According to r²SCAN, TaNb [#227] has a mean net atomic charge of Ta from Bader analysis of -0.18 e and a mean net atomic charge of Nb from Bader analysis of 0.18 e.

According to r²SCAN, CoRhPd [#63] has a bare Drude plasma energy of 5.49 eV, a smallest principal value of unscreened ħω_p of 4.70 eV, a lowest plasmon frequency of 8.16 eV, a plasmonic FOM (−Re ε/Im ε) at 633 nm of 0.40, an α_s (opaque sample) of 30 % and a light transmittance τ_v of a 10 nm layer of 13 %.

According to r²SCAN, LaZn2Sn2 [#63] has an occupation n_5d per La atom of 2.5, a centroid of the occupied La 5d PDOS (E_F = 0) of -2.14 eV, an occupation n_4f per La atom of 0.2, a centroid of the occupied La 4f PDOS (E_F = 0) of -1.40 eV, an occupation n_3d per Zn atom of 10 and a centroid of the occupied Zn 3d PDOS (E_F = 0) of -7.82 eV.

At the r²SCAN level, Co2ZnGa5 [#84] shows a 16 component of the elastic stiffness tensor in Voigt notation of 4.4 GPa.